DFT results

crystal, space group, case, method, remark, result
AuPd(100) slab, P4/nmm, 5.7 Å film, PBE, -, surface energy 1.16 J/m²
ZrTi4N5, I4/mmm, "(110) surface, 8.5 Å film", LDA, -, mean distance to the nearest neighbour 2.023 Å; distance between the film's outermost nuclei 6.733 Å; shortest distance between two atoms 1.932 Å
Cd2SeS, P-4m2, -, WC, -, volume 26.1 Å³ per atom
Pt2Si3, P6_3/mmc, "neutral point defect Si_{Pt}, 40-atom cell, Pt-rich", PBE, doubtful, defect formation energy 2.98 eV
SnCdCu2O4, P312, "neutral point defect Vac_{Cu}, 24-atom cell", PBE, doubtful, density of states within about 0.4 eV of the Fermi level 0.306 states/eV per atom
ZrS2(010) slab, P2_1/c, 9.5 Å film, PBEsol, -, surface energy 1.06 J/m²
ZnSc2GeO6, R3, -, PBE, -, energy of formation -2.50 eV per atom
IrMn3N, Pm-3m, "point defect Pb_{Ir}, 25% Pb", PBE, doubtful, density of states within about 0.4 eV of the Fermi level 1.240 states/eV per atom
Fe2As, P4/nmm, -, PBE, -, net moment 1.06 μB per atom
HfMnO3, R3c, "neutral point defect Vac_{O}, 40-atom cell", r2SCAN, -, net spin moment of the cell 0.000 μB; largest spin moment on one atom 3.991 μB
Nb2S3Se, P3m1, "neutral S vacancy (site 3 of 3), 24-atom cell", GFN1-xTB (tight binding), -, density of states within about 0.4 eV of the Fermi level 0.931 states/eV per atom
WP(10-10) slab, P6_3mc, 7.8 Å film, PBEsol, -, surface energy 0.03 J/m²